We ran r²SCAN+SOC on Ti4Mo3 (space group #12) and found that its density of states within about 0.4 eV of the Fermi level is 1.393 states/eV per atom.
When Sn_Mg in MgYCu (space group #12) (1/12 substitution) is calculated with PET-OMAD-S (machine-learned potential), the substitution energy is -1.18 eV.
We ran r²SCAN+SOC on Sb_Nb in K3ZrNb2O9 (space group #164) (1/6 substitution) and found that its density of states within about 0.4 eV of the Fermi level is 0.390 states/eV per atom.
When RhAsS (space group #29) is calculated with RS-DDH, the computed widest gap near the Fermi level is 1.501 eV and the computed gap between filled and empty levels is 1.501 eV. Measurements on RhAsS (phase not stated) find a band gap of 1.2 eV.
We ran PBEsol on Co2MoSi3 (space group #160) and found that its lowest optical phonon at the zone centre (negative if imaginary) is 154.8 cm⁻¹.
We ran PBEsol on neutral Cu_Al (8-fold site) in Co3CuAl4 (space group #123) (calculated in a cell of 32 atoms) and found that its density of states within about 0.4 eV of the Fermi level is 0.449 states/eV per atom.
We ran PBEsol on the (010) facet of ZrTiN2 (space group #12) (4.7 Å slab) and found that its density of states within about 0.2 eV of the Fermi level is 0.619 states/eV per atom.
We ran r²SCAN+SOC on neutral Va_Nb in Hf3Zr3Nb2N8 (space group #12) (vs. pure elements, 48 atoms/cell) (remark: doubtful: it includes the strain energy of another functional's geometry) and found that its formation energy is 0.46 eV.
When Fe_As in Cu3AsS4 (space group #215) (1/4 substitution) is calculated with r²SCAN+rVV10, the density of states within about 0.4 eV of the Fermi level is 0.427 states/eV per atom, the spin polarisation near the Fermi level is 10.91 %, the net spin moment of the cell is 3.375 μB and the largest spin moment on one atom is 3.410 μB.
We ran HSE06 on BaHfP2O8 (space group #12) and found that its lattice constant a is 8.642 Å, its lattice constant b is 5.287 Å, its lattice constant c is 7.876 Å, its density is 4.673 g/cm³, its mean distance to the nearest neighbour is 1.674 Å and its β of the conventional cell is 92.74 °.
When GdScSb (space group P4/nmm) is calculated with rMS-RPBEl, the computed band gap is 0.00 eV.
We ran r²SCAN+rVV10 on OsRuFe2P4 (space group #6) and found that its density of states within about 0.4 eV of the Fermi level is 0.373 states/eV per atom, its spin polarisation near the Fermi level is -7.99 % and its largest spin moment on one atom is 0.516 μB.
When P_Se (site 5 of 5) in Hf4ZrS5Se5 (space group #8) (1/10 substitution) is calculated with HSE06+D3(BJ), the computed widest gap near the Fermi level is 0.954 eV and the computed gap between filled and empty levels is 0.000 eV.
We ran r²SCAN-L on LaAgGa2Al (space group #119) and found that its density of states within about 0.4 eV of the Fermi level is 0.298 states/eV per atom.
When a neutral P-on-In antisite in InAl4PAs4 (space group Imm2) (50-atom cell, from the pure elements) is calculated with MACE-MPA-0 (machine-learned potential), the formation energy is 1.54 eV.
When neutral H_i in Nb14MoIn (space group #123) (calculated in a cell of 32 atoms) is calculated with r²SCAN, the density of states within about 0.4 eV of the Fermi level is 0.986 states/eV per atom.
We ran r²SCAN+SOC on ceria (cerium dioxide) (space group #225) and found that its computed band gap is 2.13 eV. Experiment gives it a band gap of 3.2 eV (cubic).
We ran r²SCAN+rVV10 on the (100) facet of VPt3 (space group #11) (9.4 Å slab) and found that its density of states within about 0.2 eV of the Fermi level is 0.868 states/eV per atom.
When TlInCdGeSe4 (space group #23) is calculated with rev-vdW-DF2, the computed band gap is 0.28 eV.
We ran PET-OMat-S (machine-learned potential) on HfNb5B4 (space group #83) and found that its transverse speed of sound in a polycrystal is 4.184 km/s and its elastic Debye temperature is 584.9 K.
We ran BLYP on Cs2KIrF6 (space group #225) and found that its bulk modulus is 34 GPa.
We ran r²SCAN+rVV10 on tellurium dioxide (space group #43) and found that its formation energy is -1.10 eV/atom. Experimentally, TeO2 (P41212) has a formation enthalpy of -77.1 kcal/mol (298 K).
We ran mBEEF on neutral Va_Mg in SrMg2Ir4Si4 (space group #121) (vs. pure elements, 33 atoms/cell) (remark: doubtful: it includes the strain energy of another functional's geometry) and found that its formation energy is 2.10 eV.
When the (100) facet of Ti2ZnAl3 (space group #65) (7.7 Å slab) is calculated with LDA, the density of states within about 0.2 eV of the Fermi level is 0.667 states/eV per atom.